Calculations on the asymmetric 40.5° grain boundary (5 -14 3)/(-5 -13 6) (Σ23) in fcc Ir with DFT-PBEsol (remark: not checked against measurements) yield a grain boundary energy of 2.17 J/m². With RPBE, we obtain for the Σ15 (5-12)[11-2] symmetric tilt grain boundary in fcc Cu (remark: the same calculation in r2SCAN missed its lab check) a grain boundary energy of 0.769 J/m². Calculations on the Σ3 (77-8)/(-1-14) ATGB with a [1-10] tilt axis in bcc-Mo with DFT-r2SCAN (remark: this method missed its lab check) yield a grain boundary energy of 0.998 J/m² and an excess volume per area of 0.10 Å. With DFT-PBEsol, we obtain for the Σ15 (5-12)[11-2] symmetric tilt grain boundary in rock-salt MgO (remark: not checked against measurements) a grain boundary energy of 2.219 J/m². Calculations on the bcc W Σ57 (558)[1-10] symmetric tilt grain boundary with DFT-PBEsol (remark: the same calculation in r2SCAN missed its lab check) yield a grain boundary energy of 2.185 J/m². Calculations on the Σ7 (321)[-111] symmetric tilt grain boundary in fcc Rh with DFT-PBEsol (remark: the same calculation in r2SCAN missed its lab check) yield a grain boundary energy of 1.522 J/m². With DFT-r2SCAN, we obtain for the asymmetric 46.4° grain boundary (12 -11 5)/(16 -3 -5) (Σ29) in CsCl-type RuAl (remark: not checked against measurements) a grain boundary energy of 1.85 J/m². With DFT-r2SCAN, we obtain for the Σ3 (111)[1-10] symmetric tilt grain boundary in diamond-cubic Si (remark: not checked against measurements) a grain boundary energy of 0.018 J/m² and an excess volume per area of 0.02 Å.